{"compound": "LaRuSi3", "space_group": "I4mm, no. 107", "method": "r²SCAN", "bulk modulus [GPa]": 120}
{"compound": "CaFe4Pt2", "space_group": "P42/mnm, no. 136", "method": "r²SCAN", "bulk modulus [GPa]": 126}